DFT results

CdSnO3 (Pnma) by DFT (PBE) → energy relative to the C2/m structure -54.38 meV/atom
rhombohedral MgZnO2 (R-3m) by DFT (PBE) → energy relative to the C2/m structure 3.26 meV/atom